First-principles data

transition-state theory on r²SCAN+rVV10 predicts that the reaction C2H5O* → C2H4O + H* at a full inhibitor layer of ethanol (bound by EtOH → C2H5O* + ½ H2; 5.9 per nm²) on clean (110) surface of molybdenum (surface cell area 1.54 nm²) (remark: this method missed its lab check on layers' densities and losses; the initial surface has a lower form; with estimated vibrations) has a log10 of the forward pre-exponential factor (in s⁻¹) at 250 °C of 13.2 and a log10 of the first-order rate constant of the forward reaction in s⁻¹ at 250 °C of 9.1.

transition-state theory on r²SCAN+rVV10 predicts that the reaction C3H7O* → C3H6O + H* at a full inhibitor layer of isopropanol (bound by iPrOH → C3H7O* + ½ H2; 4.0 per nm²) on bare W(110) (1.48 nm² cell) (remark: this method missed its lab check on layers' densities and losses; with estimated vibrations) has a log10 of the forward pre-exponential factor (in s⁻¹) at 250 °C of 13.5 and a log10 of the first-order rate constant of the forward reaction in s⁻¹ at 250 °C of 5.1.